First-principles data

YVN2 (No. 194) | r2SCAN | calculated density 6.274 g/cc | nearest-neighbor distance averaged over all atoms 2.193 Å | a 3.095 Å | unit cell dimension c 10.71 Å | average distance from the V site to its 6 nearest neighbors 2.150 Å
lithium peroxide (No. 131) | PBEsol | calculated density 1.838 g/cc | nearest-neighbor distance averaged over all atoms 1.894 Å | a 3.319 Å | unit cell dimension c 3.761 Å | average distance from the Li site to its 4 nearest neighbors 1.908 Å; vs lab value: LiO (P63/mmc): density = 2.31 g/cm³
Ba3CaIr2Ag2N2 (No. 69) | r2SCAN | calculated density 7.487 g/cc | nearest-neighbor distance averaged over all atoms 2.553 Å | a 7.539 Å | unit cell dimension b 11.07 Å | unit cell dimension c 11.48 Å | average distance from Ba to its 2 nearest neighbors 2.875 Å
Rb2GaF5 (No. 123) | r2SCAN | calculated density 3.721 g/cc | nearest-neighbor distance averaged over all atoms 2.151 Å | a 6.188 Å | unit cell dimension c 3.912 Å | average distance from the Rb site to its 10 nearest neighbors 2.980 Å
Ga2BiSbS4 (No. 3) | r2SCAN | calculated density 5.585 g/cc | nearest-neighbor distance averaged over all atoms 2.508 Å | a 6.154 Å | unit cell dimension b 3.547 Å | unit cell dimension c 8.396 Å | β angle of the conventional unit cell 103.9 °
zinc oxide (No. 160) | r2SCAN | calculated density 5.723 g/cc | nearest-neighbor distance averaged over all atoms 1.971 Å | a 3.231 Å | unit cell dimension c 39.17 Å | average distance from the O site to its 4 nearest neighbors 1.972 Å; vs lab value: ZnO (zincite, P63mc): density = 5.66 g/cm³ (293 K)
TiIrCu4 (No. 216) | r2SCAN | calculated density 11.00 g/cc | nearest-neighbor distance averaged over all atoms 2.497 Å | a 6.684 Å | average distance from the Ir site to its 16 nearest neighbors 2.801 Å
Sr2GeN2F2 (No. 164) | r2SCAN | calculated density 3.971 g/cc | nearest-neighbor distance averaged over all atoms 2.148 Å | a 4.038 Å | unit cell dimension c 9.293 Å | average distance from the Ge site to its 2 nearest neighbors 1.683 Å
LiAgSe (P63/mmc) | HSE06 | calculated density 5.512 g/cc | nearest-neighbor distance averaged over all atoms 2.750 Å | a 4.474 Å | unit cell dimension c 6.735 Å | average distance from the Li site to its 12 nearest neighbors 3.083 Å
TiGaTa2C4 (No. 10) | r2SCAN | calculated density 10.15 g/cc | nearest-neighbor distance averaged over all atoms 2.197 Å | a 5.427 Å | unit cell dimension b 3.124 Å | unit cell dimension c 5.433 Å | β angle of the conventional unit cell 110.5 °
Sr2PtZn (No. 38) | r2SCAN | calculated density 6.332 g/cc | nearest-neighbor distance averaged over all atoms 2.875 Å | a 4.429 Å | unit cell dimension b 4.524 Å | unit cell dimension c 11.40 Å | shortest interatomic distance involving Pt 2.558 Å
LaYAg2 (No. 38) | r2SCAN | calculated density 6.892 g/cc | nearest-neighbor distance averaged over all atoms 3.055 Å | a 4.881 Å | unit cell dimension b 3.905 Å | unit cell dimension c 11.21 Å | average distance from the Ag site to its 9 nearest neighbors 3.137 Å
GaY2BP4 (Pm) | r2SCAN | calculated density 4.080 g/cc | nearest-neighbor distance averaged over all atoms 2.255 Å | a 4.275 Å | unit cell dimension b 3.907 Å | unit cell dimension c 9.314 Å | β angle of the conventional unit cell 90.40 °
Sr3NiO4 (No. 167) | HSE06 | calculated density 5.161 g/cc | nearest-neighbor distance averaged over all atoms 2.182 Å | a 7.462 Å | unit cell dimension c 15.43 Å | average distance from Sr to its 7 nearest neighbors 2.632 Å
Mo3WC4 (Cm) | PBEsol | calculated density 9.948 g/cc | nearest-neighbor distance averaged over all atoms 2.120 Å | a 6.023 Å | unit cell dimension b 5.946 Å | unit cell dimension c 5.085 Å | β angle of the conventional unit cell 107.6 °
KMg2Cd2P3 (R-3m) | r2SCAN | calculated density 3.538 g/cc | nearest-neighbor distance averaged over all atoms 2.654 Å | a 4.319 Å | unit cell dimension c 35.34 Å | average distance from the P site to the atoms in its nearest-neighbour shell 2.681 Å
ordered Ge0.5Sn0.5O2 (No. 13) | r2SCAN | calculated density 6.738 g/cc | nearest-neighbor distance averaged over all atoms 1.908 Å | a 4.560 Å | unit cell dimension b 5.524 Å | unit cell dimension c 5.001 Å | β angle of the conventional unit cell 92.49 °
Mg3Ir2RuIn3 (No. 189) | r2SCAN | calculated density 9.515 g/cc | nearest-neighbor distance averaged over all atoms 2.738 Å | a 7.586 Å | unit cell dimension c 3.162 Å | average distance from the Ru site to its 11 nearest neighbors 2.794 Å
Cs2Na3LiAsP (No. 6) | HSE06 | calculated density 2.960 g/cc | nearest-neighbor distance averaged over all atoms 3.030 Å | a 7.083 Å | unit cell dimension b 4.915 Å | unit cell dimension c 7.214 Å | β angle of the conventional unit cell 90.65 °
YGa4BN6 (No. 156) | r2SCAN | calculated density 5.565 g/cc | nearest-neighbor distance averaged over all atoms 1.877 Å | a 3.191 Å | unit cell dimension c 15.66 Å | average distance from the B site to its 4 nearest neighbors 1.808 Å
Y3IrNi2 (P4/mmm) | r2SCAN | calculated density 8.214 g/cc | nearest-neighbor distance averaged over all atoms 2.927 Å | a 3.367 Å | unit cell dimension c 10.28 Å | average distance from the Ir site to its 8 nearest neighbors 2.945 Å
Mg2Si2PSb2As (C2) | r2SCAN | calculated density 3.650 g/cc | nearest-neighbor distance averaged over all atoms 2.443 Å | a 12.60 Å | unit cell dimension b 6.182 Å | unit cell dimension c 6.004 Å | β angle of the conventional unit cell 117.9 °
Ba3RaF8 (No. 221) | HSE06 | calculated density 5.358 g/cc | nearest-neighbor distance averaged over all atoms 2.701 Å | a 6.256 Å | average distance from Ra to its 8 nearest neighbors 2.745 Å | average distance from Ba to its 8 nearest neighbors 2.697 Å
Nd2W2O9 (No. 2) | PBEsol | calculated density 7.983 g/cc | nearest-neighbor distance averaged over all atoms 1.929 Å | a 6.830 Å | unit cell dimension b 7.100 Å | unit cell dimension c 7.328 Å | average distance from the Nd site to its 9 nearest neighbors 2.490 Å